Computed values

With DD-PBE0 on HSE06 geometries, we obtain for a nearest-neighbor Si$_{Zr}$–F$_{O}$ pair in monoclinic ZrO$_2$ (charge 0, spin 1/2, on the O site with 4 Zr at a mean 2.21 Å, about C1 symmetry, nucleus: Zr with 7 O at 2.05 to 2.28 Å, 3.43 Å from the atom with the most spin) (remark: this charge is never the stable one; the isotropic part is numerically unsure by about 3 MHz; the isotropic part lacks core polarization) an isotropic hyperfine parameter a for zirconium-91 of -7.83 MHz.